formula	symmetry	theory	result	lab value
LaNi	Cmcm	r2SCAN meta-GGA	heat of formation -0.26 eV atom⁻¹	formation enthalpy = -49.6 kJ/mol (298 K, high temperature calorimetry)
monoclinic Zr₃ON	C2/m	r2SCAN meta-GGA	atomic volume 14.5 Å3/atom	-
orthorhombic La₃FeO₆	Cmc2₁	r2SCAN+U	density ρ 5.94 g cm⁻³; ΔE vs. competing phases 10 meV/atom	-
hexagonal BaAg₃Cd₂	P6/mmm	r2SCAN meta-GGA	shear modulus of elasticity 21 GPa; Young modulus 55 GPa	-